Simulation summary

According to DFT (r2SCAN), the (112) surface of FeGe2 in I4/mcm has a surface energy per unit area of 1.17 J/m^2.

According to DFT (r2SCAN), Fe7Co(310) in Im-3m has a surface energy per unit area of 2.59 J/m^2.

According to r²SCAN+rVV10, Ba5OS4(001) in I4 has a surface energy per unit area of 0.51 J/m^2.

At the DFT (r2SCAN) level, SrLa2Se4(100) in I-42d (remark: may be polar) shows a surface energy per unit area of 0.84 J/m^2.